reaction AlH3(N(CH3)3)* → AlH2(N(CH3)3)* + H* on Al-terminated RuAl(100) precovered with 14.9 Al per nm², 1.07 nm² cell
functional: harmonic transition-state theory on RPBE//rev-vdW-DF2
remark: a bond is so stretched that an adsorbate may be little more than its pieces; an adsorbed state may be short-lived; the layer is metastable; may be too fast, as any rise to the separated fragments isn't counted
log10(k_f/s⁻¹) at 200 °C: 8.6
log10(k_f/s⁻¹) at 300 °C: 9.1
log10(k_f/s⁻¹) at 400 °C: 9.5

reaction CH2CHC* → CHCHC* + H* on Si-terminated ZrSi2(021) (axes c < a < b)
functional: harmonic transition-state theory on optB88-vdW//rev-vdW-DF2
remark: the same calculation in rev-vdW-DF2 missed its lab check on barriers
log10(k_f/s⁻¹) at 200 °C: 3.5
log10(k_f/s⁻¹) at 300 °C: 5.2
log10(k_f/s⁻¹) at 400 °C: 6.3
log10 of the reverse rate constant in s⁻¹ at 300 °C, per site at unit coverages: 0.2

the reaction Rh(acac)(CO)* → Rh(acac)* + CO* on Rh(211), acac: acetylacetonate
functional: harmonic transition-state theory on optB88-vdW//rev-vdW-DF2
remark: the same calculation in rev-vdW-DF2 missed its lab check on barriers
log10(k_f/s⁻¹) at 200 °C: 8.1
log10(k_f/s⁻¹) at 300 °C: 8.8
log10(k_f/s⁻¹) at 400 °C: 9.3
log10 of the reverse rate constant in s⁻¹ at 300 °C, per site at unit coverages: 8.0

decomposition of surface-bound MoO2Cl2 to surface-bound MoOCl2 and O on Mo(110) already carrying 6.2 O adatoms per nm², 1.12 nm² cell
functional: harmonic transition-state theory on optB88-vdW//rev-vdW-DF2
remark: the same calculation in rev-vdW-DF2 missed its lab check on clean surfaces' barriers; the layer rearranges into a higher form than its reference, and a lower one may exist; an adsorbed state may be short-lived; it may split as it lands
log10(k_f/s⁻¹) at 200 °C: 6.0
log10(k_f/s⁻¹) at 300 °C: 7.3
log10(k_f/s⁻¹) at 400 °C: 8.2

H atom transfer from adsorbed SiH2Br to the Si-terminated C54-TiSi2(111) surface, leaving SiHBr*
functional: harmonic transition-state theory on r2SCAN+rVV10//rev-vdW-DF2
remark: the same calculation in rev-vdW-DF2 missed its lab check on barriers
log10(k_f/s⁻¹) at 200 °C: 10.4
log10(k_f/s⁻¹) at 300 °C: 10.8
log10(k_f/s⁻¹) at 400 °C: 11.1
log10 of the reverse rate constant in s⁻¹ at 300 °C, per site at unit coverages: 8.3

elementary step (CH3)3CNH2* → CH3C(CH2)(CH3)NH2* + H* on EtCp-covered Ru(0001) (1.9 EtCp nm⁻²), 1.59 nm² cell
functional: harmonic transition-state theory on r2SCAN+rVV10//rev-vdW-DF2
remark: the same calculation in rev-vdW-DF2 missed its lab check on clean surfaces' barriers; may be too fast, as any rise to the separated fragments isn't counted
log10(k_f/s⁻¹) at 200 °C: 6.6
log10(k_f/s⁻¹) at 300 °C: 7.6
log10(k_f/s⁻¹) at 400 °C: 8.4

elementary step Sc(CH3NC(CH3)NCH2)* ⟶ Sc* + CH3NC(CH3)NCH2* on Al/Sc-terminated Al3Sc(111)
functional: harmonic transition-state theory on RPBE//rev-vdW-DF2
remark: no saddle was found on the path
log10(k_f/s⁻¹) at 200 °C: -1.4
log10(k_f/s⁻¹) at 300 °C: 1.1
log10(k_f/s⁻¹) at 400 °C: 2.8
log10 of the reverse rate constant in s⁻¹ at 300 °C, per site at unit coverages: 10.5

the reaction TiCpCl3* + AlCl2* → TiCpCl2* + AlCl3* on Al-terminated γ-TiAl(110)
functional: harmonic transition-state theory on optB88-vdW//rev-vdW-DF2
remark: the same calculation in rev-vdW-DF2 missed its lab check on barriers; the program warned about an electronic state; the saddle is only one stage's, and another may be higher; a lower minimum lies just before the saddle; DFT didn't follow the whole path
200 °C forward rate constant per site at unit coverages, log10(k/s⁻¹): 10.9
300 °C forward rate constant per site at unit coverages, log10(k/s⁻¹): 11.1
400 °C forward rate constant per site at unit coverages, log10(k/s⁻¹): 11.3

reaction Ti(NH3)Cp2* → TiCp2* + NH3* on N/Ti-terminated TiN(100)
functional: harmonic transition-state theory on rev-vdW-DF2
remark: this method missed its lab check on barriers; the barrier may be far too high, as the path may not begin at the reactant's lowest pose
log10(k_f/s⁻¹) at 200 °C: 5.0
log10(k_f/s⁻¹) at 300 °C: 6.6
log10(k_f/s⁻¹) at 400 °C: 7.7
log10 of the reverse rate constant in s⁻¹ at 300 °C, per site at unit coverages: 5.1

elementary step SiClF* + * → SiCl* + F* on NbSi2(10-12) with Si termination
functional: harmonic transition-state theory on optB88-vdW//rev-vdW-DF2
remark: the same calculation in rev-vdW-DF2 missed its lab check on barriers; the surface itself rearranges
log10(k_f/s⁻¹) at 200 °C: 7.7
log10(k_f/s⁻¹) at 300 °C: 8.5
log10(k_f/s⁻¹) at 400 °C: 9.0
log10 of the reverse rate constant in s⁻¹ at 300 °C, per site at unit coverages: 6.4

the reaction cyclo[CCH2CHCHCHCHCHCH]* → cyclo[CCHCHCHCHCHCHCH]* + H* on Al-terminated θ-CuAl2(001)
functional: harmonic transition-state theory on RPBE//rev-vdW-DF2
log10(k_f/s⁻¹) at 200 °C: 4.3
log10(k_f/s⁻¹) at 300 °C: 6.0
log10(k_f/s⁻¹) at 400 °C: 7.2
log10 of the reverse rate constant in s⁻¹ at 300 °C, per site at unit coverages: 6.2

Al–ligand bond cleavage in adsorbed Al(N(CH3)2)3F yielding surface-bound Al(N(CH3)2)2F and N(CH3)2 fragments on Al-terminated Al3Ti(110)
functional: harmonic transition-state theory on RPBE//rev-vdW-DF2
log10(k_f/s⁻¹) at 200 °C: 9.6
log10(k_f/s⁻¹) at 300 °C: 10.2
log10(k_f/s⁻¹) at 400 °C: 10.7
log10 of the reverse rate constant in s⁻¹ at 300 °C, per site at unit coverages: -0.2

the reaction SiF3CH3* → SiF2CH3* + F* on Si-terminated hexagonal MoSi2(10-11)
functional: harmonic transition-state theory on RPBE//rev-vdW-DF2
log10(k_f/s⁻¹) at 200 °C: -3.6
log10(k_f/s⁻¹) at 300 °C: -0.9
log10(k_f/s⁻¹) at 400 °C: 0.9
log10 of the reverse rate constant in s⁻¹ at 300 °C, per site at unit coverages: 1.8
log10 of the probability of reaction per surface impingement from the gas at 300 °C: -17.5

CH2CCH* → CH2C* + CH* on Cu(111)
functional: harmonic transition-state theory on optB88-vdW//rev-vdW-DF2
remark: the same calculation in rev-vdW-DF2 missed its lab check on barriers
log10(k_f/s⁻¹) at 200 °C: -4.6
log10(k_f/s⁻¹) at 300 °C: -1.7
log10(k_f/s⁻¹) at 400 °C: 0.4
log10 of the reverse rate constant in s⁻¹ at 300 °C, per site at unit coverages: 9.4

loss of one Cl atom from adsorbed CH3Cl to the W(110) surface, leaving CH3* and Cl*
functional: harmonic transition-state theory on r2SCAN+rVV10//rev-vdW-DF2
remark: the same calculation in rev-vdW-DF2 missed its lab check on barriers; a structure isn't fully relaxed
log10(k_f/s⁻¹) at 200 °C: 12.0
log10(k_f/s⁻¹) at 300 °C: 12.2
log10(k_f/s⁻¹) at 400 °C: 12.4
log10 of the reverse rate constant in s⁻¹ at 300 °C, per site at unit coverages: -11.2
log10 of the probability of reaction per surface impingement from the gas at 300 °C: 0.0

reaction MoN* → Mo* + N* on Mo/N-terminated β-Mo2N(001)
functional: harmonic transition-state theory on RPBE//rev-vdW-DF2
remark: the saddle has no imaginary mode on a rigid slab; the barrier may be too low, as DFT didn't follow the whole path
log10(k_f/s⁻¹) at 200 °C: 0.5
log10(k_f/s⁻¹) at 300 °C: 2.6
log10(k_f/s⁻¹) at 400 °C: 4.1
log10 of the reverse rate constant in s⁻¹ at 300 °C, per site at unit coverages: 4.8

SiHF_ad → SiF_ad + H_ad on IrSi (011) (Si-terminated, axes b < a < c)
functional: harmonic transition-state theory on RPBE//rev-vdW-DF2
log10(k_f/s⁻¹) at 200 °C: 7.9
log10(k_f/s⁻¹) at 300 °C: 8.7
log10(k_f/s⁻¹) at 400 °C: 9.3
log10 of the reverse rate constant in s⁻¹ at 300 °C, per site at unit coverages: 8.3

loss of one H atom from adsorbed CH2NCH2 to the Ir(111) surface, leaving CH2NCH* and H*
functional: harmonic transition-state theory on optB88-vdW//rev-vdW-DF2
remark: the same calculation in rev-vdW-DF2 missed its lab check on barriers
log10(k_f/s⁻¹) at 200 °C: 8.5
log10(k_f/s⁻¹) at 300 °C: 9.3
log10(k_f/s⁻¹) at 400 °C: 9.9
log10 of the reverse rate constant in s⁻¹ at 300 °C, per site at unit coverages: 6.2

CH3NHCH2CH2(a) → CH3NHCH2CH(a) + H(a) on NiSi(111)-Ni/Si
functional: harmonic transition-state theory on RPBE//rev-vdW-DF2
log10(k_f/s⁻¹) at 200 °C: -3.7
log10(k_f/s⁻¹) at 300 °C: -0.7
log10(k_f/s⁻¹) at 400 °C: 1.3
log10 of the reverse rate constant in s⁻¹ at 300 °C, per site at unit coverages: -2.7

cyclo[C(CHCH2)CHCHCHCH]* + * → cyclo[C(CHCH)CHCHCHCH]* + H* over Co(0001)
functional: harmonic transition-state theory on RPBE//rev-vdW-DF2
log10(k_f/s⁻¹) at 200 °C: 7.4
log10(k_f/s⁻¹) at 300 °C: 8.4
log10(k_f/s⁻¹) at 400 °C: 9.2
log10 of the reverse rate constant in s⁻¹ at 300 °C, per site at unit coverages: 8.0

the reaction NHCHCHN* → NCHCHN* + H* on Al/Ni-terminated NiAl(110)
functional: harmonic transition-state theory on rev-vdW-DF2
remark: this method missed its lab check on barriers
log10(k_f/s⁻¹) at 200 °C: 3.2
log10(k_f/s⁻¹) at 300 °C: 4.9
log10(k_f/s⁻¹) at 400 °C: 6.0
log10 of the reverse rate constant in s⁻¹ at 300 °C, per site at unit coverages: 3.1

CH3CCHCCH2(a) → CH3CCHCCH(a) + H(a) on IrAl(110)-Al/Ir
functional: harmonic transition-state theory on r2SCAN+rVV10//rev-vdW-DF2
remark: the same calculation in rev-vdW-DF2 missed its lab check on barriers
log10(k_f/s⁻¹) at 200 °C: 9.0
log10(k_f/s⁻¹) at 300 °C: 9.6
log10(k_f/s⁻¹) at 400 °C: 10.1
log10 of the reverse rate constant in s⁻¹ at 300 °C, per site at unit coverages: 3.0

reaction Ta((CH3)3CN)(N(CH3)2)3* → Ta((CH3)3CN)(N(CH3)2)2* + N(CH3)2* on N-terminated ε-TaN(10-11)
functional: harmonic transition-state theory on RPBE//rev-vdW-DF2
log10(k_f/s⁻¹) at 200 °C: 13.0
log10(k_f/s⁻¹) at 300 °C: 13.1
log10(k_f/s⁻¹) at 400 °C: 13.1
log10 of the reverse rate constant in s⁻¹ at 300 °C, per site at unit coverages: -5.3
log10 of the probability of reaction per surface impingement from the gas at 300 °C: -1.5

elementary step H2O* + * → OH* + H* on Mo3Si(110) with Si termination
functional: harmonic transition-state theory on rev-vdW-DF2
remark: this method missed its lab check on barriers
log10(k_f/s⁻¹) at 200 °C: 4.9
log10(k_f/s⁻¹) at 300 °C: 6.2
log10(k_f/s⁻¹) at 400 °C: 7.2
log10 of the reverse rate constant in s⁻¹ at 300 °C, per site at unit coverages: 3.0
log10 of the probability of reaction per surface impingement from the gas at 300 °C: -4.6

surface reaction Co(PF3)4_ads → Co(PF3)3_ads + PF3_ads at the Al/Co-terminated (110) surface of CoAl
functional: harmonic transition-state theory on RPBE//rev-vdW-DF2
log10(k_f/s⁻¹) at 200 °C: 13.0
log10(k_f/s⁻¹) at 300 °C: 13.1
log10(k_f/s⁻¹) at 400 °C: 13.1
log10 of the reverse rate constant in s⁻¹ at 300 °C, per site at unit coverages: -5.7

the reaction Si3H8* + I* → SiH3SiH2SiH2* + HI* on Sc/Si-terminated ScSi(010) (axes c < a < b)
functional: harmonic transition-state theory on r2SCAN+rVV10//rev-vdW-DF2
remark: the same calculation in rev-vdW-DF2 missed its lab check on barriers; the program warned about an electronic state; only an estimate, as no saddle converged
200 °C forward rate constant per site at unit coverages, log10(k/s⁻¹): -15.9
300 °C forward rate constant per site at unit coverages, log10(k/s⁻¹): -10.7
400 °C forward rate constant per site at unit coverages, log10(k/s⁻¹): -7.1
log10 of the reverse rate constant in s⁻¹ at 300 °C, per site at unit coverages: 8.3